Calculated properties

cubic NaSr3 (Pm-3m, cubic), (221)-oriented surface | r2SCAN | surface energy: 0.4 J/m2
cubic Y3Sb5O12 (I-43m, cubic), (211)-oriented surface | r2SCAN | surface energy: 0.9 J/m2